Simulation summary

Calculations on substitutional Ga paired with substitutional Zn in elemental silicon (charge 0, spin 1/2, about Cs symmetry, nucleus: Si with 4 Si at 2.35 to 2.36 Å, 2.35 Å from the atom with the most spin, mean of 2 alike) with r2SCAN on HSE06 geometries (remark: probably depends on the cell's size; the isotropic part lacks core polarization) yield an isotropic ²⁹Si hyperfine parameter A_iso of -4.23 MHz and an anisotropic HF interaction constant b for ²⁹Si (defined by A∥ = a + 2b) of -3.56 MHz.

Calculations on the splitting of surface-bound SiCl3N(C(CH3)(NCH(CH3)2))(CH(CH3)2) into surface-bound SiCl3 and N,N'-diisopropylacetamidinate fragments on the Si-terminated (111) face of NiSi2 (iPr-amd: N,N'-diisopropylacetamidinate) with RPBE//rev-vdW-DF2 (remark: the saddle is mainly another motion than the bond's breaking) yield an apparent activation energy relative to the gas-phase reactant of 2.47 eV.

With RPBE//rev-vdW-DF2, we obtain for the reaction IrCp(CO)* → Ir(Cp)* + CO* on Al/Ir-terminated IrAl(110) (remark: this method puts whole depositions too far uphill) a ΔE_r (each adsorbed species calculated separately) of -0.52 eV.

Calculations on Sn(NMe2)4 adsorbed on α-cristobalite SiO2(101) with 4.9 single silanols per nm² (coverage 0.61 per nm², intact) with RPBE-D3//r2SCAN+rVV10 (remark: the same calculation in r2SCAN+rVV10 missed its lab check) yield an energy of adsorption, negative when adsorption is favorable of -1.25 eV.

Calculations on Mg on the Ga site in gallium(III) nitride (charge 0, spin 1/2, about C1 symmetry, nucleus: Ga with 4 N at 1.91 to 1.96 Å, 1.91 Å from the atom with the most spin, mean of 2 alike, the higher in isotropic coupling's size of 2 such) with PBEsol on HSE06 geometries (remark: may not be the lowest state of this charge; the cell is far too small for this state; not a gapped ground state in this method) yield a ⁶⁹Ga nuclear quadrupole coupling eQV_zz/h of -10.8 MHz and a Voronoi spin population of the atom of 0.001 electrons.

With transition-state theory on ωB97M(2)//PBE0-D3(BJ) with Lindemann falloff, we obtain for the gas-phase reaction CH3NC(CH3)NCH2 → CH3NCCH2 + CH2NH (remark: the same calculation in ωB97M-V missed its lab check on main-group rates) a log10 of the rate coefficient in s⁻¹ at 300 °C with N2 as bath gas at 100 Pa of -14.9.

With r2SCAN+rVV10, we obtain for Y-doped 180° (010) domain wall (Y on the Hf site) in the polar orthorhombic Pca2_1 phase of HfO2 (with the tetragonal pattern reversed and the polar layers in register, which is locally Pbca, charge -1, defect at (0, 0, 0) of the non-polar parent's cell, one defect per 53 Å² of wall, wall moving with oxygen staying in its cation tetrahedron) (remark: not checked against measurements; uncorrected for its images' field, which can attract the wall) an energy barrier for the domain wall to step through the defect in the easier direction of 1.978 eV, an E_b (wall step through the defect, harder direction) of 2.021 eV, an overall DW propagation barrier across the defect site (easier direction) of 2.317 eV and an overall DW propagation barrier across the defect site (harder direction) of 2.355 eV.

With RPBE ΔSCF on r2SCAN+rVV10 geometries, we obtain for a Cl atom (bonded to Si, and to Ir of the surface; one of 2 alike) of intact adsorbed SiHCl3 on Ir(111), with a quarter layer of O in fcc hollows (2×2) (coverage 0.98 per nm²) (remark: its lab check passed, but had no case like this; partly dissociated, with a bond stretched by over 18%; at best metastable, as a reacted form is lower) an E_B(Cl 2p3/2) (E_F = 0, calibrated to one experimental line) of 198.13 eV.

Calculations on the aqueous GeH3-H + H2O reaction (Ge-H cleavage) (3 further explicit waters, in pure water, direct path with no adduct) with r2SCAN-D4/SMD//B3LYP-D4 (remark: this method missed its lab check) yield a reactant-complex free energy at 25 °C, referenced to the free reactants of 18.0 kJ/mol, an activation free energy ΔG‡ for Ge–H scission with Ge–O bond formation and 4 H transfers at 25 °C (referenced to infinitely separated reactants) of 165.5 kJ/mol and a relative Gibbs energy of the post-reaction complex (25 °C, separated reactants as zero) of 13.0 kJ/mol.

Calculations on an O atom (bonded to C, and to Ga of the surface; accepting an H bond from O) of intact adsorbed acetylacetone (enol) on bare GaAs (110) substrate (coverage 0.74 per nm²) with r2SCAN+rVV10 yield a bond distance R(O–C) of 1.28 Å, an O–Ga bond length to the surface of 2.04 Å, a H-to-acceptor distance in the hydrogen bond received from oxygen of 1.64 Å and a Δz above the uppermost heavy atom of the adsorbate-free surface of 1.2 Å.

With LC-ωPBE-D3(BJ)/SMD//B3LYP-D4, we obtain for Ge–Ge bond scission by OH⁻ in water for the germanium model cluster GeH(GeH3)(OH)–GeH3 (3 further explicit waters, etchant at 1 mol/L, associative path) (remark: this method missed its lab check; ωB97M-V's barriers for Ge and SiGe are far above those from measured etch rates) a largest free energy barrier at 25 °C measured from the reactants or any preceding minimum of 89.6 kJ/mol and a log₁₀(k_TST/s⁻¹) per bond (25 °C, [etchant] = 1 M) of -2.9.

Calculations on interstitial-type O defect near the boundary of non-crystalline SiO2 on non-crystalline InGaZnO4 (1.7 Å into the amorphous InGaZnO4 from interface 2, bonded to 1 O at charge +2, bonded to 1 Ga + 1 In + 1 Zn at charge -2) with HISS (remark: one site in one model; a metastable level in HSE06; not converged with the cell's size; the same calculation in HSE06 missed its lab check) yield a Fermi level above the amorphous InGaZnO4 VBM at which charge states -1 and -2 have equal formation energy of 1.93 eV.

Calculations on the aqueous conversion of [Ta(SO3)(OH)3(H2O)] (distorted octahedral, singlet, ligand bound by 2 O) to [Ta(SO3)(OH)3(H2O)2] (octahedral, singlet, ligand bound by 1 O) (balanced by liquid water; ligand, in any protonation state: sulfite) with LC-ωPBE-D3(BJ)/SMD//B3LYP-D4 with no outer waters (remark: not checked against measurements) yield a standard-state Gibbs free energy change (25 °C) of 23.5 kJ/mol.

Calculations on an isolated system of one neutral zinc atom and one neutral niobium atom (lowest electronic state found) with scalar-relativistic r2SCAN yield a HOMO eigenvalue at an interatomic distance of 0.3 Å of -4.19 eV, a HOMO eigenvalue at an interatomic distance of 0.35 Å of -3.66 eV, a HOMO eigenvalue at an interatomic distance of 0.4 Å of -3.59 eV, a HOMO eigenvalue at an interatomic distance of 0.45 Å of -3.28 eV, a HOMO eigenvalue at an interatomic distance of 0.5 Å of -3.61 eV and a HOMO eigenvalue at an interatomic distance of 0.6 Å of -3.96 eV.

With r2SCAN with a full core hole, we obtain for an O atom (neighbours Ga at 1.96 Å (which has 5 O), In at 2.07 Å (5 O), In at 2.12 Å (6 O); 3.97 Å from the defect) at an O vacancy (charge 0; the missing O was bonded to 2 Ga and 1 Zn; nearest metals Zn at 1.6 Å, Ga at 1.6 Å, Ga at 1.6 Å, Ga at 3.1 Å and Ga at 3.3 Å) in amorphous multicomponent oxide with In, Ga and Zn cations in a mole ratio of 1:2:1 (remark: such values missed their lab check; a learned potential made the glass) a defect-induced shift of the same atom's O K-edge onset of -0.76 eV and an O K-edge absorption centroid shift relative to the same atom without the defect of -0.17 eV.

With a collision-limit estimate on CCSD(T)//PBE0-D3(BJ), we obtain for the gas-phase reaction MnH(CO)5 → MnH(CO)4 + CO (remark: not checked against measurements; a large T1 diagnostic) a maximum possible log10 k∞ at 200 °C, k∞ in s⁻¹ of -1.9, a maximum possible log10 k∞ at 300 °C, k∞ in s⁻¹ of 1.7 and a maximum possible log10 k∞ at 400 °C, k∞ in s⁻¹ of 4.2.

With DFT-PBEsol, we obtain for Rh2Al9 (P21/c) (r2SCAN structure, axes a < b < c) a resistivity-mean free path product ρλ in the constant-λ approximation (from the orientationally averaged conductivity) of 25.2 ×10⁻¹⁶ Ω m².

With RPBE//r2SCAN+rVV10, we obtain for the reaction AlMe2* → AlMe* + Me* (further dissociation; following AlMe3 → AlMe2* + Me*; the grafted Al is bonded to two O of the surface) on bare amorphous InGaZnO4 (1.16 nm² cell) (remark: not checked against measurements; one patch of a glass that a learned potential made) an activation barrier of 0.23 eV and an activation energy for the back reaction of 1.06 eV.

With DFT-r2SCAN, we obtain for HfO2, tetragonal, S.G. P42/nmc, 18.8% of cation sites occupied by Ge (stress-free, one quasi-random Hf26Ge6O64 cell) (remark: the same calculation in r2SCAN+rVV10 missed its lab check; the tetragonal cell is distorted, and is tetragonal only on average) a direction-averaged clamped-strain static permittivity of 26.1, a lowest eigenvalue of the clamped static dielectric tensor of 16.3, an intermediate principal static dielectric constant at constant strain of 25.5 and a highest principal component of the static clamped-strain permittivity of 36.4.

With PBE0-D3(BJ)/SMD//B3LYP-D4, we obtain for SiF3–OSi(OH)3 + H2O (aqueous Si–O cleavage assisted by NH3, SiO2 cluster model) (3 further explicit waters, etchant at 1 mol/L, associative path) (remark: this method missed its lab check; the change with temperature is unreliable) a log₁₀(k_TST/s⁻¹) per bond (80 °C, [etchant] = 1 M) of 3.1.

With PBEsol ΔSCF on r2SCAN+rVV10 geometries, we obtain for a C atom (bonded to H and 2 C, and to 3 Mo of the surface; one of 2 alike) of intact adsorbed MgCp2 on bare Mo(110) (coverage 0.89 per nm²) (remark: not checked against measurements; partly dissociated, with a bond stretched by over 18%) a core-level C 1s binding-energy shift (relative to C bonded to H, 2 C and Mg in gaseous MgCp2, after adding the adsorbate-free surface's work function) of -0.55 eV.

With LDA on rescaled PBEsol geometries, we obtain for the [1-10] step on the (110) surface of nickel monoaluminide (#221) (unreconstructed, one layer high, from the vicinal (4 4 -1) surface with terraces 11.4 Å wide, second lowest-energy edge termination in PBEsol at midway chemical potentials, whose least coordinated atom is Ni with 7 neighbours, with 0.5 fewer Al atoms per period than the crystal and its terraces would have) (remark: such dipoles came out smaller than the few measured ones) a step dipole moment per repeat unit (positive when it reduces the work function) of 0.088 D.

With scalar-relativistic LDA, we obtain for an isolated system of one neutral potassium atom and one neutral silver atom (lowest electronic state found, relative to the separate atoms) (remark: not checked against measurements) a pair interaction energy at an interatomic distance of 1.2 Å of 51.73 eV, a pair interaction energy at an interatomic distance of 1.3 Å of 33.82 eV, a pair interaction energy at an interatomic distance of 1.4 Å of 21.91 eV, a pair interaction energy at an interatomic distance of 1.5 Å of 14.00 eV, a pair interaction energy at an interatomic distance of 1.6 Å of 8.759 eV and a pair interaction energy at an interatomic distance of 1.8 Å of 2.965 eV.

With r2SCAN+rVV10, we obtain for zinc blende AlN with Er on 8.33% of the cation sites (stress-free, one quasi-random Al44Er4N48 cell) (remark: not checked against measurements) a total energy relative to the wurtzite structure of 59.7 meV per formula unit.

Calculations on PtF5 adsorbed on Pt(111) with rev-vdW-DF2 (remark: this method missed its lab check on binding energies) yield a ΔG of adsorption at 200 °C and a pressure of 10 Pa, harmonic adsorbate model of -2.15 eV, a ΔG of adsorption at 300 °C and a pressure of 10 Pa, harmonic adsorbate model of -1.87 eV and a ΔG of adsorption at 400 °C and a pressure of 10 Pa, harmonic adsorbate model of -1.59 eV.

With HSE06 on r2SCAN geometries, we obtain for an O atom (bonded to 1 Ga and 3 Zn at 1.87 to 2.06 Å) in amorphous multicomponent oxide with In, Ga and Zn cations in a mole ratio of 1:1:4 (defect-free, quenched sample 2) (remark: such values missed their lab check; a learned potential made the glass) a ¹⁷O QCC (C_Q) of -2.88 MHz.

With r2SCAN+rVV10, we obtain for a free-standing Hf0.5Zr0.5O2 slab (parent phase: monoclinic P21/c, orientation: (-111), cation layers: 5) (Hf and Zr in alternate planes, with 1 × (O replaced by 2 Cl) on each face per 44 Å² cell) (remark: not checked against measurements; the k-mesh can miss a band edge) an IE (higher-E_vac face) of 7.58 eV, an ionisation energy on the lower-vacuum-level side of 7.55 eV, an EA (higher-vacuum-level surface) of 3.73 eV, an electron affinity of the surface with the lower vacuum level of 3.70 eV and a calculated electronic band gap (counting any surface states) of 3.85 eV.

With PBE0-D3(BJ)//ωB97X-D3(BJ), we obtain for the gas-phase dissociative ionization e⁻ + SiF(OMe)2 → Si(OMe)2⁺ + F + 2 e⁻ (remark: not checked against measurements) a thermochemical reaction threshold ΔE(0 K) of 12.95 eV.

With transition-state theory on r2SCAN+rVV10 (no better than guessing on published processes), we obtain for the initial uptake of (cyclopentadienyl)tris(dimethylamido)hafnium after the inhibitor acetic acid (100 Pa; a layer with a one-molecule gap in each cell wherever it stays) on bare Cu(111) versus amorphous SiO2 with 4.1 OH per nm² (precursor at 10 Pa) (remark: this method missed its lab check on sticking probabilities; first steps on ideal surfaces, not a film's selectivity; one patch of a glass that a learned potential made; the slab has a lower form; this approach missed its lab check on selectivity; uptake on Cu(111) is rough; uptake on SiO2 is rough) an orders of magnitude by which uptake on Cu(111) is faster than on SiO2 at 150 °C of -5.1 and an orders of magnitude by which uptake on Cu(111) is faster than on SiO2 at 250 °C of -3.7.

With DFT (LDA), we obtain for w-Al0.67Sc0.33N:In with In at 16.7% of cation sites (stress-free, one quasi-random Al24Sc16In8N48 cell, single domain) (remark: not checked against measurements) an elastic constant C11 of 282 GPa, an elastic constant C12 of 149 GPa, an elastic constant C13 of 133 GPa, an elastic constant C33 of 195 GPa and an elastic constant C44 of 85 GPa.

With HSE06 on r2SCAN geometries, we obtain for an O atom (bonded to 2 Ga and 1 Zn; 2.60 Å from the defect) at an O vacancy (charge 0; the missing O was bonded to 2 In and 1 Ga; nearest metals In at 2.0 Å, In at 2.4 Å, Ga at 2.6 Å, Zn at 3.1 Å and In at 3.8 Å) in amorphous multicomponent oxide with In, Ga and Zn cations in a mole ratio of 1:1:2 (remark: such values missed their lab check; a learned potential made the glass) a ¹⁷O QCC (C_Q) of 5.36 MHz.

Calculations on sp²-bonded a-BN with one extra Ru atom (charge +2, mean over cells' lowest sites) with DFT-r2SCAN (remark: the glass is a bond-switching model) yield a QTAIM charge of Ru of 0.88 e and a spin moment of the whole cell (N↑ − N↓) of 0.7 μ_B.